Simulation summary

* yttrium gallium oxide YGaO$_3$ [P3m1]: DFT (PBE) (remark: doubtful) static dielectric constant ε$_0$ 14
* orthorhombic SiSe2 [Ibam]: GLLB-SC conduction-band effective mass 0.71 m0
* CoGeIrSi [P2$_1$], +1% [001] uniaxial strain: DFT (PBEsol) volume 13 A^3/atom
* ordered Mg$_{0.5}$Zn$_{0.5}$O [P$\bar{4}$m2]: DFT (PBEsol) volume 12 A^3/atom
* Cs-Na-Cd-Bi compound CsNaCd$_8$Bi$_6$ [Pmmm]: DFT (PBEsol) computed E$_{gap}$ 0.0 eV
* sodium silver chloride NaAgCl$_2$ [P3m1]: MACE-MPA-0 (machine-learned potential) ΔH$_f$ -1.2 eV atom⁻¹
* Sr2TiZrSe6 [P4/mmm]: DFT (PBEsol) electronic density of states near the Fermi level (within about 0.2 eV) 0.264 states/eV per atom
* C$_3$Pb$_3$Si$_2$ [P3m1]: DFT (PBE) volume 19 A^3/atom
* Al3As2Sb [Pm]: DFT (PBE) lattice constant a 7.219 angstrom, b-axis length 4.170 angstrom, lattice constant c 10.19 angstrom, mass per unit volume 3.815 g/cc, mean NN distance 2.511 angstrom, ∠(a, c) of the conventional cell 90.08 deg
* AlAsClCu [R3m], (0001) biaxial strain, ε = -1.2%: vdW-DF-cx volume 22 A^3/atom
* ZnTiO3 [C2/m]: DFT (PBEsol) (remark: doubtful) orientationally averaged effective hole mass (harmonic average) 1.245 m0
* InTe, sheet, -2% biaxial strain in its plane: DFT (PBE) (remark: without LO-TO splitting) ω$_{max}$(Γ) 200 cm⁻¹